Simulation summary

Crystal & Theory & Remark & Activation energy for solute diffusion [eV] \\
\hline
copper containing trace antimony at 300 °C under an applied +0.4 GPa & PBEsol energies in the five-frequency model & positive pressure is hydrostatic tension & 1.71 \\